DFT results

formula	case	functional	remark	result
bare Ru(0001)	reaction AlMe3 → AlMe2* + Me* (AlMe3 = trimethylaluminium) at a full inhibitor layer of (dimethylamino)trimethylsilane (bound by SiMe3(NMe2) → SiC5H14N* + ½ H2; 1.9 per nm²), 1.57 nm² cell	optB88-vdW//r2SCAN+rVV10	not checked against measurements; other bonds change too; the inhibitors move aside, over an unknown barrier	energy of the adsorbed products relative to the separated reactants -1.43 eV
HCl(a) + O(a) → OH(a) + Cl(a) on Mo(110)	-	optB88-vdW//rev-vdW-DF2	not checked against measurements	reaction energy with each species adsorbed separately -1.35 eV
amorphous SiO2 with 4.1 OH/nm²	reaction O-[C4H12NSi]* + MoOCl4 → O-MoCl4(O[C4H12NSi])* at a full inhibitor layer of bis(dimethylamino)dimethylsilane (bound by SiMe2(NMe2)2 + H* → SiC4H12N* + C2H7N; 2.1 per nm²), 1.45 nm² supercell	HSE06-D3(BJ)//r2SCAN+rVV10	not checked against measurements; one patch of a glass that a learned potential made; the slab has a lower form	energy of the adsorbed products relative to the separated reactants 0.19 eV
amorphous HfO2 with 6.7 OH per nm²	reaction OH* + imidazole → N2C3H3* + H2O, 1.19 nm² cell	optB88-vdW//r2SCAN+rVV10	not checked against measurements; one patch of a glass that a learned potential made	energy of the adsorbed products relative to the separated reactants -0.80 eV; ΔE, separated reactants → separated products, annealed surface 0.58 eV
HCN(ads) → CH(ads) + N(ads) on Rh(111) at a CN precoverage of 2.0 nm⁻²	surface cell area 1.01 nm²	optB88-vdW//rev-vdW-DF2	not checked against measurements	reaction energy with each species adsorbed separately -0.63 eV
the reaction W(CO)2* → W(CO)* + CO* on Si-terminated tetragonal WSi2(112)	-	optB88-vdW//rev-vdW-DF2	this method puts whole depositions too far uphill	reaction energy with each species adsorbed separately 1.35 eV
fluorinated bixbyite Y2O3(111), with 3.1 bridging F per nm²	etch step HCl(g) → Cl (on 3 Y) + H (on 1 O) (HCl splitting its H-Cl bond, starting over Y and O), 1.94 nm² cell	r2SCAN+rVV10	not checked against measurements	energy of reaction (infinitely separated reactants to product) -2.72 eV
the reaction CHCHCCCHC* → CHCHC* + CCHC* on Ir(211)	-	optB88-vdW//rev-vdW-DF2	not checked against measurements	reaction energy with each species adsorbed separately -0.38 eV